When the reaction H$_{2}$* → 2 H* on Mo(321) precovered with 1.8 PhEt per nm² (1.67 nm² cell, PhEt: ethylbenzene) is calculated with rev-vdW-DF2, the length of the breaking H-H bond at the TS is 1.02 Å, the ν$_{imag}$ of the transition state (magnitude, slab frozen) is 434 cm⁻¹ and the net charge on the adsorbate at the saddle point (Bader partitioning) is -0.31 e.